DFT-r2SCAN run on InGaZnO4 (P2/m), N on O's site next to Si on Ga's site, Ga and Zn ordered in rows, charge +2, C1 symmetry finished: mean Si–O distance (defect Si to 2 O neighbours) = 1.655 Å, N–O bond length at the defect = 1.595 Å, total magnetic moment (spin contribution) = 0 μ_B
PBEsol at r2SCAN's lattice run on HZO (#7), nearest-neighbor v_{Zr}–Si_{Hf} pair, orthorhombic (polar), alternately stacked (001) planes of Hf and Zr, defect charge -4, C1 point symmetry finished: mean Si–O distance (defect Si to 2 O neighbours) = 1.619 Å